Computed values

We ran RPBE//r²SCAN+rVV10 on the removal of one surface atom as PBr3(g) on InP(110) (initially clean) + 8.2 HBr(ads) per nm² (cell area 1.47 nm²) (remark: not checked against measurements; a rebuilt layer, which a real surface needn't reach; an upper bound) and found that its ΔE<sub>rem</sub> (minimum over sites found, any ligands supplied by the surface) is 3.34 eV.
We ran rev-vdW-DF2//r²SCAN+rVV10 on the removal of one surface atom as WF4(g) on bare W(100) following fluorine adsorption, 5.0 × 10¹⁴ cm⁻² F added (cell area 0.80 nm²) (remark: not checked against measurements; an upper bound; r2SCAN+rVV10's magnetism here may be an artefact) and found that its ΔE<sub>rem</sub> (minimum over sites found, any ligands supplied by the surface) is 7.76 eV.